Compound, Symmetry, Functional, Remark, Result
CrNiSi, Pnma, DFT-r2SCAN, -, net spin moment 0.00 Bohr magnetons per atom
K₅AgS₂, I4/mcm, DFT-r2SCAN, -, mass density 2.10 g/cm3; energy relative to the most stable decomposition products 121 meV atom⁻¹; cohesive energy 2.46 eV/atom
HoCoFeCl₇, C2, r²SCAN+U+rVV10, 4f moments left out; the magnetic order is undecided, net spin moment 0.10 Bohr magnetons per atom
W₇Mo₈Co, Pm3̄m, DFT-r2SCAN, -, mass density 14.10 g/cm3; energy relative to the most stable decomposition products 68 meV atom⁻¹; cohesive energy 6.54 eV/atom; DOS at the Fermi level 0.59 per eV per atom